Calculated properties

Task: estimate the HSE06 hybrid DFT result for RbO4Cl [F-43m].
Answer: calculated energy band gap 6.92 eV

Q: What does DFT-LDA give for Pb6Se5Te [P-6m2]?
A: The electron effective mass is 0.20 m_e.

Task: estimate the DFT (PBE) result for TiSiO4 (titanium orthosilicate) [C2221].
Answer: volume per atom 19.5 Å³/atom

Task: estimate the EAM (force field) result for TaW5 [P2/m].
Answer: volume per atom 16.1 Å³/atom

Q: What does rigid-ion Morse (force field) give for LiCo2AlO4 [C2/m]?
A: The lowest Γ-point phonon frequency excluding acoustic modes (imaginary reported as negative) is 131.3 cm^-1.

Task: estimate the r2SCAN+D3(BJ)-ATM result for fluorite-type SrCl2 [Fm-3m] (+2% biaxial strain in the (001) plane).
Answer: lowest Γ-point phonon frequency excluding acoustic modes (imaginary reported as negative) 132.7 cm^-1, average high-frequency dielectric constant 2.746, polarization-averaged long-wavelength refractive index 1.657 and extraordinary minus ordinary refractive index -0.005
Experimentally, unstrained SrCl2 (Fm-3m) has a refractive index of 1.65 (at 589 nm). Experimentally, unstrained SrCl2 (fluorite, Fm-3m) has an electronic permittivity of 2.72 (low temperature).

Q: What does DFT-LDA give for In2B2N3As [P-6m2]?
A: The density of electronic states g(E) within roughly 0.2 eV on either side of the Fermi level is 0.287 states/eV per atom.

Q: What does DFT (PBE) give for Fe2Co3Ni [P3m1] (+3% biaxial strain in the (11-20) plane)?
A: The volume per atom is 11.7 Å³/atom.